First-principles data

Task: estimate the rev-vdW-DF2 result for the reaction Al(Me-amd)Cl* → Al(Me-amd)* + Cl* on Al-terminated Ni2Al3(10-11) (Me-amd: N,N'-dimethylacetamidinate) (remark: this method missed its lab check).
Answer: ETS − EIS, with the adsorbed reactant as initial state 0.77 eV

Task: estimate the optB88-vdW//rev-vdW-DF2 result for the reaction Zr(CH3)Cp2Cl* → ZrCp2Cl* + CH3* on Al-terminated D023-ZrAl3(110) (remark: the same calculation in rev-vdW-DF2 missed its lab check; only an estimate, as no saddle converged).
Answer: ETS − EIS, with the adsorbed reactant as initial state 0.62 eV

Q: What does rev-vdW-DF2 give for the reaction Al(C2H5)3Cl* → Al(C2H5)3* + Cl* on Al/Cu-terminated θ-CuAl2(101) (remark: this method missed its lab check; only an estimate, as no saddle converged)?
A: The ETS − EIS, with the adsorbed reactant as initial state is 0.28 eV.

Task: estimate the r2SCAN+rVV10//rev-vdW-DF2 result for the reaction Ir(cod)(Cp)* → Ir(cyclo[CCH2CH2CHCHCH2CH2CH])(Cp)* + H* on Ir(211) precovered with 7.7 CO per nm² (1.82 nm² cell, cod: 1,5-cyclooctadiene) (remark: the same calculation in rev-vdW-DF2 missed its lab check on clean surfaces' barriers).
Answer: ETS − EIS, with the adsorbed reactant as initial state 0.63 eV

Task: estimate the rev-vdW-DF2 result for the surface reaction RuH2(PF3)4_ads → RuH2(PF3)3_ads + PF3_ads on Ru(0001) with an O precoverage of 7.5 × 10¹⁴ atoms/cm² (surface cell area 1.59 nm²) (remark: this method missed its lab check on clean surfaces' barriers; an adsorbed state may be short-lived; it may split as it lands; an earlier saddle may be higher; further bonds break past the saddle).
Answer: ETS − EIS, with the adsorbed reactant as initial state 0.23 eV

Q: What does optB88-vdW//rev-vdW-DF2 give for dissociation of adsorbed SiH4 into SiH3* and H* on the Ru/Si-terminated (110) surface of CsCl-type RuSi at an O precoverage of 13.4 nm⁻² (surface cell area 0.97 nm²) (remark: the same calculation in rev-vdW-DF2 missed its lab check on clean surfaces' barriers; the surface itself rearranges; the layer rearranges into a lower form than its reference; it may split as it lands; the layer has a lower arrangement that the search missed; counts from the reactant's rearranged layer; the top may be too high, as its layer is in a higher form than the reactant's; may include a further rebuilding of the surface; DFT didn't follow the whole path; an earlier saddle may be higher)?
A: The ETS − EIS, with the adsorbed reactant as initial state is 0.67 eV.

Q: What does r2SCAN+rVV10//rev-vdW-DF2 give for the reaction CH3CCC* → CH2CCC* + H* on Co/Si-terminated CoSi2(110) (remark: the same calculation in rev-vdW-DF2 missed its lab check)?
A: The ETS − EIS, with the adsorbed reactant as initial state is 0.65 eV.

Q: What does optB88-vdW//rev-vdW-DF2 give for the reaction Ta(Cp)* → Ta(cyclo[CCHCHCHCH])* + H* on Si-terminated TaSi2(10-12) precovered with 11.8 Si per nm² (surface cell area 1.53 nm²) (remark: the same calculation in rev-vdW-DF2 missed its lab check on clean surfaces' barriers)?
A: The ETS − EIS, with the adsorbed reactant as initial state is 2.16 eV, the Ea of the reverse step, with the products adsorbed apart as the reference is 1.94 eV and the coverage-induced shift of the transition-state energy from its clean-surface value, both relative to the gas phase is -0.13 eV.

Task: estimate the r2SCAN+rVV10//rev-vdW-DF2 result for the dissociation of adsorbed SiCl4 into adsorbed SiCl3 and Cl on the Si-terminated C54-TiSi2(111) surface precovered with 1.7 C6H6/nm² (surface cell area 1.82 nm²) (remark: the same calculation in rev-vdW-DF2 missed its lab check on clean surfaces' barriers).
Answer: ETS − EIS, with the adsorbed reactant as initial state 0.65 eV and TS energy vs. gas-phase reactant 0.17 eV

Q: What does optB88-vdW//rev-vdW-DF2 give for the reaction CO* → C* + O* on Al-terminated γ-TiAl(110) precovered with 17.5 Al per nm² (surface cell area 1.37 nm²) (remark: the same calculation in rev-vdW-DF2 missed its lab check on clean surfaces' barriers)?
A: The ETS − EIS, with the adsorbed reactant as initial state is 0.06 eV, the Ea of the reverse step, with the products adsorbed apart as the reference is 1.92 eV, the TS energy vs. gas-phase reactant is -0.76 eV and the coverage-induced shift of the transition-state energy from its clean-surface value, both relative to the gas phase is 0.53 eV.

Task: estimate the optB88-vdW//rev-vdW-DF2 result for the reaction BH3* → BH2* + H* on Mo(321) precovered with 7.2 Cl per nm² (1.11 nm² cell) (remark: the same calculation in rev-vdW-DF2 missed its lab check on clean surfaces' barriers; the layer rearranges into a higher form than its reference, and a lower one may exist; the top lies below the separated reactants or products).
Answer: ETS − EIS, with the adsorbed reactant as initial state -0.01 eV, Ea of the reverse step, with the products adsorbed apart as the reference 0.45 eV and coverage-induced shift of the transition-state energy from its clean-surface value, both relative to the gas phase 0.54 eV

Task: estimate the rev-vdW-DF2 result for the reaction cyclo[CH(SiI3)CHCHCHCH]* → cyclo[CH(SiI2)CHCHCHCH]* + I* on Si-terminated ZrSi2(021) (axes c < a < b) (remark: this method missed its lab check).
Answer: ETS − EIS, with the adsorbed reactant as initial state 0.55 eV and TS energy vs. gas-phase reactant -1.15 eV